Calculated properties

Formula & Symmetry & System & Functional & Result \\
\hline
Ag$_7$Al & I4/mmm & (100) surface, 4.0 Å film & HSE06 & electronic density of states near the Fermi level (within about 0.2 eV) 0.293 states/eV per atom \\
MgF2 & - & (110) film, about 10 Å thick, with Br for the outermost F & HISS & ionization potential (IP) 6.0 eV \\